First-principles data

Formula	Case	Method	Remark	Result
amorphous In-Ga oxide (In:Ga = 1:5)	Ga atom (neighbours O at 1.82, 1.90, 1.95 and 1.99 Å; nearest metal Ga at 2.90 Å; 2.13 Å from the defect) at an O vacancy holding one H (charge 0; as H on metal; the missing O was bonded to 3 Ga; nearest metals Ga at 1.8 Å, Ga at 2.1 Å, Ga at 2.1 Å, In at 3.2 Å and Ga at 3.4 Å)	r2SCAN meta-GGA	a learned potential made the glass; it may ionize in a larger cell; this form is never the stable one in HSE06	s-orbital spin population in the atom's PAW sphere 0.027 electrons; on-site p spin magnetisation within the PAW radius 0.024 electrons; d-orbital spin population in the atom's PAW sphere 0.009 electrons
a single Mg adatom at an A step (with a square microfacet) of Ni(111)	-	r²SCAN+rVV10	this method missed its lab check on metal adatoms	E_ads at the step foot (vs. free atom, negative = bound) -3.067 eV
amorphous InGaO_x (In/Ga = 1/1)	hydroxyl's O at interstitial H (charge +1)	LAK on r²SCAN geometries	such values missed their lab check; a learned potential made the glass; some sites include a lasting rearrangement of the glass	32-site mean of the magnitude of C_Q = eQV_zz/h for O-17 5.63 MHz; minimum magnitude of the ¹⁷O quadrupolar coupling constant C_Q over 32 sites 1.92 MHz; maximum magnitude of the ¹⁷O quadrupolar coupling constant C_Q over 32 sites 7.08 MHz; 1σ width of the distribution of oxygen-17 quadrupolar coupling (C_Q) magnitudes over 32 sites 1.12 MHz; ¹⁷O quadrupole coupling constant magnitude C_Q averaged over the 5 sites where the ¹⁷O bonds to 2 In 5.90 MHz; average absolute ¹⁷O quadrupole coupling constant C_Q for the 9 sites where O is bonded to 2 In and 1 Ga 5.21 MHz
wz-AlN:In,Y with 8.33% In and 8.33% Y as percentages of all cation sites	zero stress, single Al40In4Y4N48 SQS, homogeneous polarization switching via the nonpolar h-BN-like phase	r2SCAN meta-GGA	the same calculation in r2SCAN+rVV10 missed its lab check; real films switch at far lower fields	forward intrinsic coercive field (maximum-slope estimate from the switching path) 32.6 MV/cm; theoretical intrinsic coercivity from the steepest slope of the polarization-reversal path, backward 31.2 MV/cm